First-principles data

Within LDA, BeMn3Se4 in R3m (remark: not the ground state) is found to have a net spin moment of 1.83 Bohr magnetons per atom.
Within BEEF-vdW, KAgTiF6 in P312 is found to have an atomic volume of 18.5 Å^3/atom.
1T-VTe2 in P-3m1 was studied in r²SCAN+D3(BJ)+SOC, where its net spin moment equals 0.43 Bohr magnetons per atom.
Within MACE-MPA-0 (machine-learned potential), ordered Cs0.2K0.8H in C2/m is found to have an atomic volume of 24.3 Å^3/atom.
YScZn2 in P4/mmm was studied in PBEsol, where its minimum optical phonon frequency ω_min at the Γ point (imaginary modes negative) equals 117.5 cm-1, its phonon resistivity ρph perpendicular to c at T = 300 K equals 44.51 μΩ·cm, its e-ph resistivity at 300 K (I ∥ c) equals 80.27 μΩ·cm, its EPC constant λ equals 0.420 and its electron mean free path at 300 K equals 2.769 nm.
FeCo2Pb in Fm-3m was studied in HSE06, where its ΔHf equals 0.11 eV per atom.
TiReSSe3 in P3m1 was studied in LDA, where its ΔHf equals -0.69 eV per atom.
Within HSE06, K2TeBr4I2 in I4/m is found to have a calculated direct band gap of 2.829 eV.
Within r²SCAN+rVV10, CaBi2O6 in P-31m is found to have a hole effective mass (harmonic mean over directions) of 3.605 m₀.
Sr2PtSe in P4/mmm was studied in MS2 (remark: doubtful: it includes the strain energy of another functional's geometry), where its ΔHf equals -1.24 eV per atom.
ordered BaTe0.25Se0.75 in R-3m was studied in optB88-vdW, where its atomic volume equals 38.8 Å^3/atom.
ordered Ge0.5Si0.5O2 in I41md ([110] axis strained uniaxially by +1%) was studied in r2SCAN, where its strain averaged over the two transverse directions equals -0.301 %.